Computed values

Within PBE+U, CsCoP3O9 (P1) is found to have a length of lattice vector a of 6.538 Å, a lattice parameter b of 6.539 Å and a unit-cell parameter c of 6.544 Å. Within rev-vdW-DF2, MgSeSnTe (No. 187) (at p = 1 GPa) is found to have an average DOS within approximately ±0.2 eV of the Fermi level of 0.554 states/eV per atom. GaInPSb (No. 25) (lattice fixed to that of InGaAsSb) was studied in PBEsol, where its softest optical mode frequency at q = 0 (negative if unstable) equals 60.47 1/cm. InO6PSr2 (No. 225) was studied in r2SCAN, where its calculated VBM–CBM gap equals 2.2 eV.